DFT results

Task: estimate the PBE0-D3(BJ)//ωB97X-D3(BJ) result for the gas-phase dissociation SnMe3(CF3) → SnMe2(CF3) + CH3 (remark: not checked against measurements).
Answer: BDE(0 K) 2.91 eV